Relaxed structures from a DFT study of the aqueous cleavage of the Sn-O bond of Sn(OH)3-OGa(OH)2(H2O) (a cluster model of an oxide of In, Ga, Zn or Sn, such as IGZO or ITO) by H3PO4; 3 further explicit waters

They can include metastable forms and fragments. Learned potentials proposed many of the starting structures.

An intermediate (1 Ga, 16 H, 14 O, 1 P and 1 Sn atoms, singlet), relaxed in B3LYP-D4 in a continuum of water:
33
pbc="F F F"
O -0.466 2.784 0.712
Ga -1.658 1.164 1.09
O -0.123 0.439 2.24
O -2.457 1.948 2.582
O -0.963 0.419 -0.588
Sn 0.336 -1.223 -1.036
O -0.767 -2.217 0.368
O -0.594 -1.588 -2.786
O 1.737 -2.673 -1.329
O 3.834 0.532 -0.459
P 2.271 0.744 -0.403
O 1.636 -0.377 0.508
O 2.001 2.14 0.07
O 1.643 0.356 -1.776
O -2.618 -0.644 1.242
O 4.297 -1.899 -1.288
O -3.153 1.949 -0.175
H -0.428 3.398 1.463
H 0.635 0.099 1.675
H -3.423 1.903 2.545
H -1.977 -1.374 0.938
H -0.389 -0.293 2.819
H -1.413 -1.072 -2.855
H 1.506 -3.232 -2.087
H -0.838 1.117 -1.249
H 0.49 2.554 0.471
H -0.932 -3.139 0.119
H 4.088 -0.396 -0.791
H -2.878 -0.856 2.153
H 4.643 -1.917 -2.193
H 3.355 -2.229 -1.358
H -3.427 1.358 -0.896
H -3.97 2.226 0.273

An intermediate (1 Ga, 16 H, 14 O, 1 P and 1 Sn atoms, singlet), relaxed in B3LYP-D4 in a continuum of water:
33
pbc="F F F"
O -0.986 2.776 -0.104
Ga -1.749 1.368 1.263
O -0.299 1.749 2.386
O -3.381 2.174 1.5
O -1.622 0.148 -0.227
Sn -0.341 -1.528 -0.55
O -1.736 -2.481 -1.656
O 0.127 -0.275 -2.363
O 1.133 -2.838 -1.038
O 3.437 0.502 -0.225
P 1.942 0.853 0.098
O 2.028 1.684 1.419
O 1.283 1.642 -1.016
O 1.184 -0.454 0.393
O -2.247 -0.263 2.425
O 3.51 -1.693 -1.584
O -0.951 -2.201 1.282
H -0.781 3.637 0.296
H 1.083 1.761 1.865
H -3.45 2.991 0.986
H -3.197 -0.462 2.401
H -0.318 1.193 3.179
H 0.725 -0.712 -2.993
H 0.815 -3.535 -1.633
H -1.826 0.6 -1.062
H -0.131 2.444 -0.504
H -2.588 -2.02 -1.614
H 3.519 -0.348 -0.792
H 0.598 0.555 -2.04
H 3.563 -1.537 -2.54
H 2.628 -2.138 -1.435
H -0.204 -2.504 1.823
H -1.771 -1.088 2.061

The products' complex (1 Ga, 16 H, 14 O, 1 P and 1 Sn atoms, singlet), relaxed in B3LYP-D4 in a continuum of water:
33
pbc="F F F"
O -1.981 0.664 -1.437
Ga -0.739 0.303 -2.765
O 0.801 -2.162 1.53
O -1.52 -0.561 -4.165
O 0.327 1.803 -3.032
Sn -0.218 -0.444 1.904
O -1.139 -1.152 3.548
O -1.23 1.329 2.019
O -1.73 -1.019 0.477
O 1.957 2.236 -1.136
P 1.37 1.945 0.278
O 2.359 2.231 1.364
O 0.892 0.46 0.324
O 0.062 2.833 0.38
O 1.497 0.364 3.097
O 0.557 -0.903 -1.918
O -0.361 -3.06 -0.705
H 0.772 1.805 -3.893
H -0.398 -4.002 -0.928
H -1.346 1.623 2.936
H -0.887 -0.755 -4.872
H -0.759 -2.005 3.811
H 1.256 0.702 3.977
H -1.819 1.535 -1.041
H -1.864 -0.324 -0.275
H 1.307 2.073 -1.935
H -1.5 -1.861 0.014
H 1.945 1.115 2.607
H 1.737 -1.974 1.353
H -0.569 2.405 1.054
H 0.832 -0.452 -1.069
H 0.203 -1.793 -1.625
H 0.184 -2.959 0.122

The reactants' complex (1 Ga, 16 H, 14 O, 1 P and 1 Sn atoms, singlet), relaxed in B3LYP-D4 in a continuum of water:
33
pbc="F F F"
O -1.51 1.71 -1.466
Ga -2.054 0.069 -0.357
O -3.764 0.228 -0.996
O -1.388 0.808 1.246
O -0.546 -0.791 -1.197
Sn 1.188 -1.705 -0.363
O 0.896 -0.344 1.369
O 2.111 0.065 -1.251
O 2.94 -2.099 0.548
O 0.942 2.307 -0.865
P 1.193 3.061 0.442
O 2.157 2.144 1.342
O -0.191 3.151 1.228
O 1.793 4.419 0.362
O -2.408 -1.785 0.516
O -0.083 -2.927 0.682
O 1.529 -2.816 -2.009
H -0.564 2.008 -1.259
H -4.319 -0.508 -0.7
H 1.647 0.968 -1.091
H -1.936 0.613 2.021
H -0.029 0.104 1.418
H 3.04 0.175 -0.987
H 3.362 -2.878 0.152
H -2.084 2.483 -1.35
H -0.348 -0.394 -2.061
H -0.708 2.287 1.246
H -1.546 -2.308 0.649
H -2.849 -1.74 1.379
H 1.034 -0.802 2.215
H -0.092 -3.821 0.303
H 1.856 1.206 1.385
H 0.729 -2.889 -2.554
